We ran HSE06 hybrid DFT on KTl (space group Cmce) and found that its calculated largest eigenvalue gap in the neighborhood of the Fermi level is 0.351 eV and its calculated occupied-unoccupied gap is 0.351 eV.
When a Ga_Hg center in HgSrAs2O7 (space group P-1, #2) (1 in 4) is calculated with HSE06 hybrid DFT, the calculated largest eigenvalue gap in the neighborhood of the Fermi level is 3.045 eV and the calculated occupied-unoccupied gap is 0.000 eV.